Simulation summary

amorphous Sb13In6Se81
functional: r2SCAN+rVV10
remark: a learned potential made the glass; this method failed its lab check; its conductivities tend to be low
thermal conductivity at 100 K from Allen-Feldman theory: 0.129 W/(m·K)
thermal conductivity at 150 K from Allen-Feldman theory: 0.135 W/(m·K)
thermal conductivity at 200 K from Allen-Feldman theory: 0.138 W/(m·K)
thermal conductivity at 250 K from Allen-Feldman theory: 0.139 W/(m·K)
thermal conductivity at 400 K from Allen-Feldman theory: 0.140 W/(m·K)
thermal conductivity at 500 K from Allen-Feldman theory: 0.141 W/(m·K)